Computed values

compound, system, functional, result
polar orthorhombic (Pca21) Hf0.5Zr0.5O2, "clamped to the polar phase's (111) plane at -2% biaxial strain, in its own lowest orientation, one quasi-random Hf16Zr16O64 cell", r2SCAN+rVV10, mean Bader charge on Hf atoms 2.73 e; mean Bader charge on Zr atoms 2.69 e; mean Bader charge on O atoms -1.35 e
polar orthorhombic (Pca21) HfO2, "clamped to the polar phase's (101) plane at -2% biaxial strain, in its own lowest orientation", r2SCAN+rVV10, mean Bader charge on Hf atoms 2.73 e; mean Bader charge on O atoms -1.36 e